First-principles data

(111)-oriented bixbyite Y2O3 with a bare surface, surface Y atom (bonded to 5 O, and to O of the adsorbate; 1.0 Å below the adsorbate-free surface's top heavy atom; one of 3 alike) beside reacted HCOOH (split into CHO2 (on Y) and H (on O)), coverage 0.52 per nm²
functional: r²SCAN ΔSCF on r²SCAN+rVV10 geometries
remark: its lab check passed, but had no case like this; other products may be lower; less sure for a transition metal in a compound
core-level Y 3d5/2 binding-energy shift (relative to the substrate's own line): 0.31 eV
initial-state part of the Y 3d5/2 shift (relative to the substrate's own line): 0.20 eV
final-state (screening) part of the Y 3d5/2 shift (relative to the substrate's own line): 0.11 eV